Simulation summary

According to PET-OMat-S (machine-learned potential), SrHfSb2Te2 (space group P4mm) has a Hill shear modulus of 22.21 GPa, an isotropic Young's modulus in the Voigt–Reuss–Hill (VRH) scheme of 57.27 GPa, an elastic stiffness c11 of 72.83 GPa, an elastic stiffness c12 of 51.88 GPa, an elastic stiffness c13 of 21.75 GPa and an elastic stiffness c33 of 74.80 GPa.
At the MEAM (force field) level, nickel (space group Im-3m, #229) (remark: doubtful: the cell is unstable against strain in DFT) shows a Hill shear modulus of 51.95 GPa, an isotropic Young's modulus in the Voigt–Reuss–Hill (VRH) scheme of 142.6 GPa and a Poisson's ratio (Voigt–Reuss–Hill average) of 0.373. Measurements on Ni (Fm-3m) find a shear modulus of 76 GPa (typical value) and a Poisson's ratio of 0.309 (polycrystal, static optical interferometry). Measurements on Ni (fcc, Fm-3m) find a Young's modulus of 210 GPa.
According to PET-OMat-S (machine-learned potential), ordered Ta₀.₅Nb₀.₅P (space group Cm, #8) has a Hill shear modulus of 123.0 GPa, an isotropic Young's modulus in the Voigt–Reuss–Hill (VRH) scheme of 305.1 GPa, a highest Γ-point phonon frequency of the simulation cell of 393.0 cm⁻¹ and an energy relative to the ordered Pmm2 structure of 0.157 meV/atom.
According to rev-vdW-DF2, ordered Cd₀.₇₅Zn₀.₂₅S₀.₂₅Se₀.₇₅ (space group R3m, #160) has a Hill shear modulus of 16.12 GPa, an isotropic Young's modulus in the Voigt–Reuss–Hill (VRH) scheme of 43.82 GPa, an elastic stiffness c11 of 78.19 GPa, an elastic stiffness c12 of 41.93 GPa and an elastic stiffness c13 of 36.00 GPa.